G0W0@ωB97X-D3(BJ)//ωB97X-D3(BJ) gives gaseous InMe2(NEtMe) (name: (ethylmethylamido)dimethylindium) (remark: not checked against measurements) an ionisation energy of occupied level 8, counted from the highest, degenerate levels grouped of 13.9 eV, an ionisation energy of occupied level 9, counted from the highest, degenerate levels grouped of 14.4 eV, an ionisation energy of occupied level 10, counted from the highest, degenerate levels grouped of 15.2 eV, an ionisation energy of occupied level 11, counted from the highest, degenerate levels grouped of 15.9 eV, an ionisation energy of occupied level 12, counted from the highest, degenerate levels grouped of 18.8 eV and an ionisation energy of occupied level 13, counted from the highest, degenerate levels grouped of 21.3 eV.

CCSD(T)//ωB97X-D3(BJ) predicts that the gas-phase dissociation BCl3(PMe3) → BCl3 + PMe3 (remark: not checked against measurements) has a bond cleavage energy at 0 K of 1.28 eV.

r2SCAN ΔSCF on HSE06 geometries predicts that the mean line of the regular O atoms inside the amorphous HfO2 in a stack of HfO$_{2}$/SiO$_{2}$/Si$_{0.5}$Ge$_{0.5}$(001) (channel strained to Si) (remark: one small model of the interface; the alloy is an ordered stand-in; includes this model's interface dipole) has an O 1s BE referenced to the Si$_{0.5}$Ge$_{0.5}$ VBM (calibrated to a single experimental peak) of 531.35 eV.

r2SCAN on r2SCAN+rVV10 geometries gives an unsupported slab model of β-Ga$_{2}$O$_{3}$($\bar{2}$01) built from 6 cation layers of the C2/m crystal (2×1, peroxide-type O adatoms, 2 per face per 45 Å² cell, cell for indices 12.2 × 3.0 × 5.8 Å) (remark: not checked against measurements) a surface energy (mean of both faces, relative to the crystal and free O2 at 0 K) of 2.25 J m⁻², an energy relative to bulk β (C2/m) and free O$_{2}$ at 0 K of 523.9 meV per cation, a chemisorption energy per O from O$_{2}$ as a peroxo species on the bare film (negative when favoured) of 1.632 eV and a magnitude of the vacuum-level step across the film of 0.00 eV.

PBEsol on HSE06 geometries gives $\mathrm{Pd_{Hf}}$ in monoclinic hafnium(IV) oxide (charge -1, spin 1/2, about C1 symmetry, nucleus: O with 2 Hf at 1.99 to 2.06 Å and 1 Pd at 2.22 Å, 2.22 Å from the atom with the most spin) an isotropic ¹⁷O hyperfine constant A$_{iso}$ of -86.1 MHz, an anisotropic part b of the ¹⁷O hyperfine interaction (A∥ = a$_{iso}$ + 2b) of -21.5 MHz, an eQV_zz/h at the ¹⁷O nucleus of -3.23 MHz and a local spin population from Voronoi analysis of 0.144 electrons.

r²SCAN predicts that an O atom (bonded to 1 In and 2 Ga; 3.65 Å from the defect) at an O vacancy (charge +2; the missing O was bonded to 3 Ga; nearest metals Ga at 2.2 Å, Ga at 2.6 Å, Ga at 2.6 Å, Ga at 3.1 Å and Ga at 3.2 Å) in amorphous In-Ga oxide (In:Ga = 1:2) (remark: such values missed their lab check; a learned potential made the glass; includes a lasting rearrangement of the glass; the sign means little, as η is near 1) has a ¹⁷O quadrupolar coupling constant C_Q of -5.64 MHz and a quadrupolar asymmetry of 0.90.

HSE06 predicts that the $\mathrm{S_{P}}$–$\mathrm{S_{P}}$ pair in GaP (gallium monophosphide) (charge +1, spin 1/2, about C2v symmetry, nucleus: P with 4 Ga at 2.32 to 2.36 Å, 6.0 Å from the atom with the most spin, mean of 2 alike) (remark: this charge is never the stable one) has a local spin population from Voronoi analysis of 0.016 electrons, a PAW-sphere s spin population of the atom of 0.003 electrons, a net p-electron spin within the atom's projector augmented-wave sphere of 0.003 electrons and an atomic d spin population ρ$_{d}$ (PAW sphere) of 0.001 electrons.

harmonic transition-state theory on rev-vdW-DF2 gives *CH$_{3}$CHCHC → *CH$_{2}$CHCHC + *H over Ir(100) (remark: this method missed its lab check on barriers) a log₁₀ of the forward rate constant k$_{f}$ (s⁻¹) at 200 °C of 8.3, a log₁₀ of the forward rate constant k$_{f}$ (s⁻¹) at 300 °C of 9.0, a log₁₀ of the forward rate constant k$_{f}$ (s⁻¹) at 400 °C of 9.5 and a log₁₀(k_−1/s⁻¹), reverse step, per site with θ = 1 for each reacting adsorbate, T = 300 °C of 5.9.

detailed balance with unit sticking on optB88-vdW//rev-vdW-DF2 predicts that TiF$_{3}$ adsorbed on the (131) surface of C54-phase TiSi$_{2}$ with mixed Si/Ti termination (lattice parameters a < b < c) (remark: the same calculation in rev-vdW-DF2 missed its lab check on binding energies) has a lg(k$_{des}$/s⁻¹) at T = 200 °C of -23.6, a lg(k$_{des}$/s⁻¹) at T = 300 °C of -16.4 and a lg(k$_{des}$/s⁻¹) at T = 400 °C of -11.4.

HSE06 predicts that Al migration by the interstitial mechanism in cubic Sc2O3 [Ia-3] (path: the lowest for long-range travel, charge +3) (remark: not checked against measurements) has a diffusion barrier of 1.79 eV.

r2SCAN on HSE06 geometries gives $\mathrm{Ni_{Y}}$ in cubic yttrium sesquioxide [Ia$\bar{3}$, #206] (charge -2, spin 1/2, on the Y site with 6 O at a mean 2.28 Å, about C1 symmetry, nucleus: O with 3 Y at 2.16 to 2.22 Å, 2.95 Å from the atom with the most spin) an eQV_zz/h at the ¹⁷O nucleus of -0.87 MHz and a local spin population from Voronoi analysis of 0.013 electrons.

r2SCAN+rVV10 + transition-state theory with a kT/h prefactor gives near-interface O vacancy in GeO$_{2}$/Ge(001) (0.6 Å into the amorphous GeO2 from interface 1, total charge 0, reaction: among the atoms of Ge-Ge + NH3, a step that breaks N-H and forms Ge-H) (remark: one path at one site in one model; a more direct path may be much lower; an end point may not be fully relaxed; the path dips below its start; not checked against measurements) a log10 of the zero-point-energy-corrected forward reaction frequency in Hz (s⁻¹) at 125 °C of 10.3 and a log10 of the zero-point-energy-corrected forward reaction frequency in Hz (s⁻¹) at 400 °C of 11.6.

binary-encounter-Bethe (BEB) theory on G0W0 levels//ωB97X-D3(BJ) gives gaseous SiMe(SH) (name: methyl(sulfanyl)silicon) (remark: not checked against measurements) a total electron ionization cross section at 70 eV of 11.4 Å², a total electron ionization cross section at 100 eV of 10.5 Å², a total electron ionization cross section at 200 eV of 7.82 Å², a total electron ionization cross section at 500 eV of 4.35 Å² and a total electron ionization cross section at 1000 eV of 2.58 Å².

HSE06 on r2SCAN geometries predicts that an O atom (bonded to 2 In and 2 Ga; 3.80 Å from the defect) at interstitial H (charge -1; as H on metal; nearest metals In at 1.7 Å, In at 2.1 Å, In at 2.9 Å, Ga at 3.0 Å and In at 3.6 Å) in amorphous oxide of In and Ga in the atomic ratio 3:1 (remark: such values missed their lab check; a learned potential made the glass; usually not the lowest form at this charge; includes a lasting rearrangement of the glass) has a ¹⁷O quadrupolar coupling constant C_Q of 3.12 MHz.

one-shot HSE06 on r2SCAN+rVV10 orbitals and geometries gives a freestanding ZrO$_{2}$ membrane with ($\bar{1}$11) faces and 6 cation layers, derived from the monoclinic P21/c polymorph (2×1, bare, 1 Si for Zr per cell (89 Å²), dopants in the middle layers of the film) (remark: not checked against measurements; the k-mesh can miss a band edge) an IE (higher-E$_{vac}$ face) of 7.61 eV, an ionization energy of the surface with the lower vacuum level of 7.42 eV, an EA (higher-vacuum-level surface) of 2.64 eV, an E$_{vac}$ − E$_{CBM}$ on the side where the vacuum level is lower of 2.45 eV and a calculated energy gap (counting any surface states) of 4.97 eV.

HSE06 on r2SCAN geometries gives heavily antimony-doped InAs (F-43m, 1.1×10²¹ dopant atoms/cm³ on 6.25% of the arsenic sites) (neutral dopants in a periodic supercell, lattice constants fixed at the undoped r2SCAN+rVV10 values, without SOC) (remark: this method missed its lab check) a calculated dopant-induced band-gap change ΔE$_{g}$ between host-derived band edges of 0.033 eV.

r²SCAN gives a Si DB (N_3 back-bonds) with added O, Si$_{3}$N$_{4}$ on polar GaN, near-interface (N-face (000$\bar{1}$) GaN/a-Si$_{3}$N$_{4}$ interface 2, 1.0 Å into the Si$_{3}$N$_{4}$) (remark: one site in one model; the site was built around H, so may be tight; a lower structure may be missing; the passivant also bonds to other atoms; its rebonding leaves an atom further out short of a bond; not checked against measurements) an oxygen binding energy (positive when bound, relative to the free atom) for a charge-conserving reaction at q = +1 of 5.35 eV and an energy gain upon attaching an isolated oxygen atom with the electron chemical potential at the VBM of GaN of 5.35 eV.

optB88-vdW//rev-vdW-DF2 gives the dissociation of Ni(cyclo[CCHCHCHCH])(NO)* into Ni(NO)* and cyclo[CCHCHCHCH]* on the Al-terminated Ni$_{2}$Al$_{3}$(10$\bar{1}$1) surface (remark: the same calculation in rev-vdW-DF2 missed its lab check; the surface itself rearranges; a lower path, on which other bonds change too, may exist; DFT didn't follow the whole path) an activation barrier relative to the adsorbed reactant of 1.43 eV.

HSE06 gives $\mathrm{Ga_{P}}$ in InP (indium monophosphide) (charge -1, spin 1/2, about C1 symmetry, nucleus: In with 3 P at 2.55 to 2.58 Å and 1 Ga at 2.68 Å, 2.68 Å from the atom with the most spin) (remark: the isotropic part lacks core polarization) an A(¹¹⁵In) principal value (smallest in magnitude) of 877 MHz, an A(¹¹⁵In) principal value (second largest in magnitude) of 880 MHz and a ¹¹⁵In hyperfine A-tensor eigenvalue with the largest absolute value of 1195 MHz.

rev-vdW-DF2 predicts that an ordered monolayer of the phosphonic acid C4H11O3P (R-PO(OH)2 → RPO3H* + ½ H2, R = butyl) on pristine NiAl(110) (remark: not checked against measurements; a small difference, which magnifies errors) has a grafting energy per additional molecule between grafting densities of 3.46 and 4.33 nm⁻² (negative = favourable) of -2.9 eV.

G0W0@ωB97X-D3(BJ)//ωB97X-D3(BJ) gives gaseous EtOH (name: ethanol) an ionisation energy of occupied level 1, counted from the highest, degenerate levels grouped of 10.9 eV, an ionisation energy of occupied level 2, counted from the highest, degenerate levels grouped of 12.5 eV, an ionisation energy of occupied level 3, counted from the highest, degenerate levels grouped of 13.5 eV, an ionisation energy of occupied level 4, counted from the highest, degenerate levels grouped of 13.9 eV, an ionisation energy of occupied level 5, counted from the highest, degenerate levels grouped of 14.4 eV and an ionisation energy of occupied level 6, counted from the highest, degenerate levels grouped of 16.4 eV.

PBE0-D3(BJ)/SMD//B3LYP-D4 with 12 explicit outer waters gives the formation of [Ce(C$_{9}$H$_{6}$NO)(H$_{2}$O)$_{6}$]²⁺ and 2 H$_{2}$O from [Ce(H$_{2}$O)$_{8}$]³⁺ and C$_{9}$H$_{6}$NO⁻ in aqueous solution (ligand, in any protonation state: 8-hydroxyquinolinate) (remark: the same calculation in ωB97M-V/SMD missed its lab check; the method's mean absolute error on like measurements is 3.3 log units) a log stability constant (log₁₀ K) at 25 °C of 9.5.

ωB97X-D3(BJ) gives the reactant adduct in the vapor-phase protolysis step Ta(CH$_{3}$)$_{3}$Cl$_{2}$ + CH$_{3}$OH → Ta(CH$_{3}$O)(CH$_{3}$)$_{3}$Cl + HCl (calculated as a singlet) a distance between the H and Cl atoms that become bonded in the reaction of 3.28 Å and a MBO of the H–Cl bond that forms in the reaction of 0.00.

r2SCAN+rVV10//rev-vdW-DF2 gives dissociation of adsorbed AlBr$_{2}$I into AlBrI* and Br* on Al-terminated ZrAl$_{3}$(110) (D0₂₃ structure) (remark: this method puts whole depositions too far uphill) a ΔE$_{rxn}$ (species adsorbed separately) of -0.11 eV.

LAK on r2SCAN geometries gives an H atom (of a hydroxyl; nearest O at 0.968 and 2.38 Å; its O has In at 2.21 Å (which has 5 O), In at 2.39 Å (5 O), In at 2.41 Å (5 O)) at interstitial H (charge -1; as a hydroxyl; nearest metals In at 2.6 Å, In at 2.7 Å, In at 2.7 Å, In at 2.7 Å and In at 2.7 Å) in amorphous In-Ga-Zn-O (In:Ga:Zn = 4:1:1) (remark: such values missed their lab check, which had only other elements; a learned potential made the glass; the structure isn't a minimum in HSE06; it may ionize in a larger cell; metals trap two of the electrons, and in HSE06 such forms are almost never as stable as charge +1) a C_Q (e²qQ/h) of ²H of 0.290 MHz and a quadrupolar asymmetry of 0.02.

r2SCAN+rVV10 gives the reaction CH2* → CH* + H* (decomposition of an adsorbed fragment; the group's H moves to a surface Si atom that is two bonds from its site) bridging the two atoms of one dimer (Si and Si) on otherwise clean 2×1 surface of fully strained Si$_{0.5}$Ge$_{0.5}$(001) on Si, in-plane strain −2.0% (2.36 nm² simulation cell) (remark: one random arrangement of the alloy) a lower bound on ν‡ (imaginary mode, absolute value) of 905 cm^-1.

r2SCAN-D4//ωB97X-D3(BJ) predicts that the gas-phase reaction Hf(MeCp)2(CH3)2 + cyclo[OSiH2OSiH2] → Hf(OSiH2OSiH2(cyclo[C(CH3)CHCHCHCH]))(MeCp)(CH3)2 (second reactant: a molecular model of a siloxane ring of two Si; surface modeled: silica) (remark: not checked against measurements; part of the path wasn't followed, so the barrier may be higher) has an activation enthalpy ΔH‡ at 298 K for the singlet pathway from isolated reactants of 71.0 kJ/mol.

r²SCAN gives an O atom (bonded to 2 Ga and 1 Zn; 3.88 Å from the defect) at an O vacancy with one H 2.4 Å away (charge -1; as H on metal; the missing O was bonded to 3 Ga; the metals nearest to the vacant site are Ga at 1.5 Å, Ga at 1.7 Å, Ga at 2.1 Å, Ga at 3.1 Å and Zn at 3.4 Å) in amorphous Ga-Zn oxide (Ga:Zn = 5:1) (remark: such values missed their lab check; a learned potential made the glass; metals trap two of the electrons) a ¹⁷O quadrupolar coupling constant C_Q of 5.82 MHz and a quadrupolar asymmetry of 0.26.

DLPNO-CCSD(T)/CBS//B3LYP-D4 plus ωB97M-V/SMD solvation gives the aqueous reaction Si(NH$_{2}$)$_{3}$-NH$_{2}$ + F⁻ (Si–N cleavage, SiN_x cluster model) (no added explicit waters, c(etchant) = 1 mol dm⁻³, via an associative pathway) (remark: this method missed its lab check; the change with temperature is unreliable; with so few waters the barrier may be far off; ωB97M-V's Si-N barriers are far below those from measured etch rates) a base-10 logarithm of the per-bond Eyring rate in s⁻¹ at 80 °C and an etchant concentration of 1 mol L⁻¹ of -1.9.

r²SCAN gives the $\mathrm{V_{Ga}}$–$\mathrm{H_{i}}$ pair in GaSb (gallium(III) antimonide) (charge -2, atom: Sb with 1 H at 1.70 Å and 3 Ga at 2.65 to 2.66 Å, 1.7 Å from the defect) a net Bader charge on Sb in the ground state of 0.06 e and a shift in the QTAIM atomic charge of Sb from its value in the defect-free crystal of 0.37 e.

ωB97M-V/SMD//B3LYP-D4 predicts that the aqueous cleavage of the Si-O bond of Si(OSiH3)(OH)2-OH (a cluster model of SiO2) by F⁻ with NH4⁺ (3 further explicit waters, etchant at 1 mol/L, its parts already together, associative path) (remark: this method missed its lab check) has a Gibbs free energy barrier at 25 °C (largest rise from the reactants or any preceding minimum) of 52.6 kJ/mol and a per-bond log10 TST rate (rate in s⁻¹) for 1 M preassociated etchant at T = 25 °C of 3.6.

r²SCAN gives cleavage on the (110) plane of tetragonal AuCu [P4/mmm, #123] (L10, fracture between atomic planes spaced 1.42 Å apart, exposing Cu on one face and Au on the other) an unrelaxed E$_{sep}$ (opening δ = 0.15 Å) of 0.078 J m⁻², an unrelaxed E$_{sep}$ (opening δ = 0.3 Å) of 0.258 J m⁻², an unrelaxed E$_{sep}$ (opening δ = 0.45 Å) of 0.489 J m⁻², an unrelaxed E$_{sep}$ (opening δ = 0.6 Å) of 0.741 J m⁻², an unrelaxed E$_{sep}$ (opening δ = 0.7 Å) of 0.893 J m⁻² and an unrelaxed E$_{sep}$ (opening δ = 0.8 Å) of 1.062 J m⁻².